First-principles data

Compound	Symmetry	System	Method	Result
Ir₂TiWY	I4̄m2, No. 119	-	HSE12	density of states within about 0.2 eV of the Fermi level 0.518 states/eV per atom
SnGe	P-3m1	-	optB88-vdW	density of states within about 0.2 eV of the Fermi level 0.230 states/eV per atom; mean Fermi velocity 3.990 10⁵ m/s
ordered NdNiGe₀.₅Si₀.₅	P6̄m2, No. 187	-	PBEsol	density of states within about 0.2 eV of the Fermi level 2.467 states/eV per atom; spin polarisation near the Fermi level 51.84 %; largest spin moment on one atom 2.928 μB
Cu₃Pt	Cmmm, No. 65	-	PBEsol	density of states within about 0.2 eV of the Fermi level 0.342 states/eV per atom; mean Fermi velocity 6.837 10⁵ m/s; shear modulus (Hill average) 68.24 GPa; Young's modulus (Hill average) 183.5 GPa; Poisson's ratio (Hill average) 0.344; longitudinal speed of sound in a polycrystal 4.726 km/s
CdPbSb₄Sn₂	I4̄, No. 82	+1.6% biaxial strain in the (001) plane	HSE06	density of states within about 0.2 eV of the Fermi level 0.164 states/eV per atom; energy relative to the unstrained cell 2.050 meV/atom; mean in-plane stress, positive in tension 0.536 GPa
Al₄CuNi₃	P4/mmm, No. 123	-	HSE06	density of states within about 0.2 eV of the Fermi level 0.222 states/eV per atom
La4As3Sb	Cmmm	-	PBEsol	density of states within about 0.2 eV of the Fermi level 0.124 states/eV per atom; shear modulus (Hill average) 38.56 GPa; Young's modulus (Hill average) 97.10 GPa; Poisson's ratio (Hill average) 0.259; longitudinal speed of sound in a polycrystal 4.341 km/s; transverse speed of sound in a polycrystal 2.475 km/s
AsNbSb₂Ta₂	Amm2, No. 38	-	HSE12s	density of states within about 0.2 eV of the Fermi level 0.158 states/eV per atom; shear modulus (Hill average) 93.31 GPa; Young's modulus (Hill average) 233.8 GPa; Poisson's ratio (Hill average) 0.253; longitudinal speed of sound in a polycrystal 5.079 km/s; transverse speed of sound in a polycrystal 2.921 km/s